{"formula": "Ga5As5H5IBr4", "sg": "No. 31", "xc": "r2SCAN+rVV10 with independent particles and HSE06's gap", "Abbe number": 9.8, "spread in the absorption edge across light polarizations [eV]": 0.83, "high-frequency dielectric constant ε∞ in the independent-particle approximation": 5.28, "maximum theoretical power conversion efficiency (PCE) of a solar absorber layer 500 nm thick [%]": 6.3, "absorption coefficient at 589 nm [per μm]": 0.00}